First-principles data

crystal	symmetry	case	theory	remark	result
Sc2InAlC	P4/mmm	Sn substituting for In, 1 in 6	PBEsol	-	average DOS within approximately ±0.4 eV of the Fermi level 0.324 states/eV per atom
Al6Ru	Cmcm	substitutional palladium on the aluminum site (site 3 of 3), 1 of 24 replaced	r²SCAN	-	average DOS within approximately ±0.4 eV of the Fermi level 0.257 states/eV per atom
Pd2Si	P4/nmm	substitutional germanium on the silicon site, 1 of 8 replaced	LAK	-	average DOS within approximately ±0.4 eV of the Fermi level 0.165 states/eV per atom
NTa	P-62m	-	M06-SX	-	average DOS within approximately ±0.4 eV of the Fermi level 0.059 states/eV per atom
F6HgNaRb	P312	neutral rubidium self-interstitial, cell size N_atoms = 27	r2SCAN+D4	doubtful: the average over energy may be far from the value at the Fermi level itself, and can even change the other way	average DOS within approximately ±0.4 eV of the Fermi level 0.588 states/eV per atom
HfSi4TiW2	Pm	substitutional molybdenum on the titanium site, 1 of 4 replaced	r²SCAN	-	average DOS within approximately ±0.4 eV of the Fermi level 0.402 states/eV per atom
Sr2CaPt6PdB2	C2/m	-	PBEsol	-	average DOS within approximately ±0.4 eV of the Fermi level 0.242 states/eV per atom
PdNi5	P-3m1	Pt substituting for Ni (site 3 of 3), 5% Pt	HSE06	-	average DOS within approximately ±0.4 eV of the Fermi level 0.356 states/eV per atom; spin polarization ratio near the Fermi energy -29.31 %; net spin magnetic moment per cell 19.6 Bohr magnetons; maximum atom-resolved spin moment 1.223 Bohr magnetons
In3Mg2Pd4	P-3m1	substitutional gold on the palladium site (14-fold site), 1 of 16 replaced	r²SCAN	-	average DOS within approximately ±0.4 eV of the Fermi level 0.321 states/eV per atom
GaIn6Se3Te4	Cm	substitutional chlorine on the selenium site (site 3 of 3), 1 of 9 replaced	r²SCAN	-	average DOS within approximately ±0.4 eV of the Fermi level 0.401 states/eV per atom
Al4Cu2NiRu	Amm2	-	HSE06	-	average DOS within approximately ±0.4 eV of the Fermi level 0.229 states/eV per atom
MgYAu4Al2	R-3m	neutral Au vacancy (14-fold site), 32-atom cell	LDA	-	average DOS within approximately ±0.4 eV of the Fermi level 0.390 states/eV per atom
MnSe8Ta3	Imm2	substitutional bismuth on the selenium site (site 4 of 4), 1 of 16 replaced	r²SCAN	not the ground state	average DOS within approximately ±0.4 eV of the Fermi level 0.424 states/eV per atom; spin polarization ratio near the Fermi energy -6.53 %; net spin magnetic moment per cell 6.508 Bohr magnetons; maximum atom-resolved spin moment 3.544 Bohr magnetons
Pd5SiTi	P4/mmm	neutral palladium vacancy (11-fold site), cell size N_atoms = 28	r²SCAN	-	average DOS within approximately ±0.4 eV of the Fermi level 0.544 states/eV per atom
Cu2InPd	P4/mmm	-	HSE06	-	average DOS within approximately ±0.4 eV of the Fermi level 0.293 states/eV per atom
Pt5Pd2Zn	Pbam	-	PBEsol	-	average DOS within approximately ±0.4 eV of the Fermi level 1.095 states/eV per atom
As8Se3	R-3m	Cl substituting for Se (6-fold site), 1 in 12	mBEEF	-	average DOS within approximately ±0.4 eV of the Fermi level 0.209 states/eV per atom
RuTa3	Pm-3n	substitutional iron on the ruthenium site, 1 of 8 replaced	AM05	-	average DOS within approximately ±0.4 eV of the Fermi level 0.655 states/eV per atom
Mo5V3	Im-3m	neutral molybdenum vacancy (next to 2 Mo and 6 V), cell size N_atoms = 32	AM05	-	average DOS within approximately ±0.4 eV of the Fermi level 0.816 states/eV per atom
Pt5SbSn	P4/mmm	substitutional silicon on the antimony site, 1 of 4 replaced	WC	-	average DOS within approximately ±0.4 eV of the Fermi level 0.348 states/eV per atom
AsCSc3	Cmcm	substitutional lanthanum on the scandium site (14-fold site), x_La = 16.7%	vdW-DF-cx	-	average DOS within approximately ±0.4 eV of the Fermi level 0.810 states/eV per atom
Al3Mo4	I4/mmm	substitutional tungsten on the molybdenum site (next to 6 Al and 8 Mo), 1 of 20 replaced	LDA	-	average DOS within approximately ±0.4 eV of the Fermi level 0.547 states/eV per atom
Ba3Ag8	Immm	-	HSE03	-	average DOS within approximately ±0.4 eV of the Fermi level 0.350 states/eV per atom
Rh5Ti	Cmmm	substitutional zirconium on the titanium site, 1 of 6 replaced	vdW-DF	-	average DOS within approximately ±0.4 eV of the Fermi level 1.058 states/eV per atom
I6NbV	P-31m	neutral copper at an interstitial site, cell size N_atoms = 24	rVV10	doubtful: the moment doesn't fit the electron count, so bands are partly filled on this k-mesh	average DOS within approximately ±0.4 eV of the Fermi level 0.718 states/eV per atom; spin polarization ratio near the Fermi energy -5.99 %; net spin magnetic moment per cell 4.678 Bohr magnetons; maximum atom-resolved spin moment 2.351 Bohr magnetons
Ni5V3	Pbam	substitutional niobium on the vanadium site (next to 8 Ni and 4 V), 1 of 12 replaced	HSE06	-	average DOS within approximately ±0.4 eV of the Fermi level 0.580 states/eV per atom
NbCoGe	Pnma	-	LDA	-	average DOS within approximately ±0.4 eV of the Fermi level 0.621 states/eV per atom
Sr3LaPd4	P4/mmm	Au substituting for Pd (8-fold site), 1 in 16	r²SCAN	-	average DOS within approximately ±0.4 eV of the Fermi level 0.380 states/eV per atom
CeNi2P2	I4/mmm	neutral phosphorus vacancy, cell size N_atoms = 25	HSEsol	doubtful: the average over energy may be far from the value at the Fermi level itself, and can even change the other way	average DOS within approximately ±0.4 eV of the Fermi level 0.426 states/eV per atom
tetragonal Si2Sr	-	substitutional zirconium on the strontium site, 1 of 10 replaced	HSE06	-	average DOS within approximately ±0.4 eV of the Fermi level 0.244 states/eV per atom
NbGeAs	P4/nmm	-	r2SCAN+D3(BJ)	-	average DOS within approximately ±0.4 eV of the Fermi level 0.252 states/eV per atom
Ni8PdPt6	C2/m	neutral platinum vacancy (site 2 of 2), cell size N_atoms = 30	r²SCAN	-	average DOS within approximately ±0.4 eV of the Fermi level 0.974 states/eV per atom; spin polarization ratio near the Fermi energy -60.32 %; net spin magnetic moment per cell 18.21 Bohr magnetons; maximum atom-resolved spin moment 1.002 Bohr magnetons